Computed values

Formula, Symmetry, Case, Theory, Result, experimental value
Y3Zr4O12F, R3, interstitial H, "the study of a defect (r2SCAN, against HSE06's band edges)", defect formation energy at mid-gap under the most favorable growth conditions 0.96 eV, -
D8₈ Mn5Si3, -, -, r2SCAN meta-GGA, shear modulus of elasticity 88 GPa; Young's modulus E 220 GPa, -
Ba6La3Cu6Ta3O25, Cmmm, neutral O vacancy, r2SCAN meta-GGA, change in net magnetic moment per vacancy 0.00 Bohr magnetons, -
AuGaO2, P63/mmc, -, r2SCAN meta-GGA, minimum site-exchange energy of two unlike atoms 5.17 eV, -
Lu2Mg7, R3m, -, r2SCAN meta-GGA, calculated density 3.93 g/cm^3; E_hull (compound itself excluded from the hull) 37 meV atom⁻¹; N(EF) 0.61 per eV per atom, -
Gd5Si3, P63/mcm, -, r2SCAN meta-GGA, magnetic moment per atom 4.75 Bohr magnetons per atom, -
Pd2Se3, Pmmn, -, HSE06 hybrid DFT, calculated min. direct gap 1.02 eV, -
Mo2B, P63/mmc, -, r2SCAN meta-GGA, enthalpy of formation 0.19 eV atom⁻¹, "Mo2B (tetragonal, I4/mcm): formation enthalpy -106.8 kJ/mol"
Hf7TaC8, Fm-3m, -, r2SCAN meta-GGA, enthalpy of formation -1.06 eV atom⁻¹, -
TaBe, Cmcm, (100) surface, r2SCAN meta-GGA, work function φ 4.10 eV, -
BaPd4AlSi2, P4/mmm, (102) surface, r2SCAN meta-GGA, γ_surf 0.93 J/m2, -
CsTa16C8P4Se8, P-6m2, -, r2SCAN meta-GGA, shear modulus of elasticity 30 GPa; Young's modulus E 77 GPa, -